CuAl<sub>2</sub> (I4/mcm), Na<sub>Cu</sub> center, rich limits set by the pure elements or spontaneous vacancies, ignoring other compounds by RPBE on r2SCAN geometries (remark: not checked against measurements) → E<sub>sol</sub>(Na), Cu-rich, μ_Na = E<sub>bulk</sub>(Na) 2.87 eV, E<sub>sol</sub>(Na), Al-rich, μ_Na = E<sub>bulk</sub>(Na) 2.42 eV
organosilicate glass (SiCOH) with two methyl groups to three Si (modelled as Si27C18O45H54), one H2O molecule, at one cell's lowest site, centred 2.63 Å from the nearest atom of the undisturbed glass, closest contact H to O 2.05 Å by r2SCAN on r2SCAN+rVV10 geometries (remark: not checked against measurements; the glass is a bond-switching model) → solution energy E<sub>sol</sub> (gas-phase reference, negative = bound) -0.40 eV
extra bismuth atom in organosilicate glass (SiCOH) in which every Si bears one methyl group, charge 0, mean over cells' lowest sites by DD-PBE0 on r2SCAN geometries (remark: not checked against measurements; the glass is a bond-switching model) → solution energy referenced to the isolated Bi atom 0.37 eV
one additional Cu atom in a densified amorphous SiO<sub>2</sub> network, charge -1, Fermi level at mid-gap, mean over cells' lowest sites by DD-PBE0 on r2SCAN geometries (remark: not checked against measurements; the glass is a bond-switching model) → solution energy referenced to the isolated Cu atom 1.59 eV
NbC (Fm-3m), W on Nb's site by PBEsol on r2SCAN geometries (remark: not checked against measurements; the ideal crystal is unstable in this method) → W impurity formation energy, referenced to bulk W and bulk Nb 1.54 eV
Ti<sub>2</sub>N (P4<sub>2</sub>/mnm), Ru<sub>N</sub> center by RPBE on r2SCAN geometries (remark: not checked against measurements) → solution energy of Ru relative to bulk Ru and N<sub>2</sub> 6.39 eV
Al<sub>3</sub>Sc (Pm-3m), Pd<sub>Al</sub> center by optB86b-vdW on r2SCAN geometries (remark: not checked against measurements) → Pd impurity formation energy, referenced to bulk Pd and bulk Al -1.20 eV
Ta<sub>4</sub>N<sub>5</sub> (I4/m), Al<sub>N</sub> center, the lowest of the inequivalent sites, rich limits set by the pure elements or spontaneous vacancies, ignoring other compounds by PBEsol on r2SCAN geometries (remark: not checked against measurements) → E<sub>sol</sub>(Al), Ta-rich, μ_Al = E<sub>bulk</sub>(Al) 0.59 eV, E<sub>sol</sub>(Al), N-rich, μ_Al = E<sub>bulk</sub>(Al) 2.85 eV
W<sub>2</sub>C (P-31m), Ag<sub>C</sub> center, the lowest of the inequivalent sites, rich limits set by the pure elements or spontaneous vacancies, ignoring other compounds by DFT-r2SCAN (remark: not checked against measurements) → E<sub>sol</sub>(Ag), W-rich, μ_Ag = E<sub>bulk</sub>(Ag) 6.20 eV, E<sub>sol</sub>(Ag), C-rich, μ_Ag = E<sub>bulk</sub>(Ag) 6.29 eV
V2AlC (P63/mmc), interstitial Si by PBEsol on r2SCAN geometries (remark: not checked against measurements) → dissolution energy of Si, referenced to bulk Si 2.86 eV
Ge_i in amorphous SiO<sub>2</sub>, charge +2, Fermi level at mid-gap, mean over cells' lowest sites by DD-PBE0 on r2SCAN geometries (remark: not checked against measurements; a learned potential made the glass) → solution energy referenced to the isolated Ge atom -0.94 eV
TiTaN<sub>2</sub> (I4<sub>1</sub>/amd), W<sub>Ti</sub> center, an ordered alloy by PBEsol on r2SCAN geometries (remark: not checked against measurements) → W impurity formation energy, referenced to bulk W and bulk Ti 4.08 eV
an extra Mo atom in amorphous Zn2SiO4, charge 0, mean over cells' lowest sites by DD-PBE0 on r2SCAN geometries (remark: not checked against measurements; a learned potential made the glass; charge or spin leaves the guest in some cells; an electronic state is unsure) → solution energy referenced to the isolated Mo atom -2.54 eV
an extra Cu atom in amorphous LaAlO3, charge 0, mean over cells' lowest sites by DFT-r2SCAN (remark: not checked against measurements; a learned potential made the glass; charge or spin leaves the guest in some cells) → E<sub>sol</sub> (ref. bulk Cu) 2.56 eV, solution energy referenced to the isolated Cu atom -1.34 eV
WSi2 (I4/mmm), Sn on W's site by PBEsol on r2SCAN geometries (remark: not checked against measurements; may not be converged with the cell's size) → Sn impurity formation energy, referenced to bulk Sn and bulk W 5.98 eV
an extra Au atom in amorphous Ru37Ta37N26, relaxed from the largest voids, mean over sites by RPBE on r2SCAN geometries (remark: not checked against measurements; a learned potential made the glass) → E<sub>sol</sub> (ref. bulk Au) 1.48 eV